1. ThMn2Si2 (I4/mmm, #139), up-up-down spin configuration: PBEsol lattice constant a 3.950 Å, lattice constant c 10.24 Å, density 8.270 g/cm³, mean distance to the nearest neighbour 2.496 Å [experimental value: ThMn2Si2 (ThCu2Si2 type, I4/mmm): a = 4.019, c = 10.483 Å (293 K)]
2. Pb4GeS2Se3 (R-3m, #166), ε_biax = -0.5% in the (11-20) plane: HSE06 lattice constant c 51.72 Å, density 7.512 g/cm³, mean distance to the nearest neighbour 2.941 Å, shortest distance from S to its first shell of neighbours 2.965 Å, longest distance from S to its first shell of neighbours 2.983 Å, strain normal to the (11-20) plane 0.352 %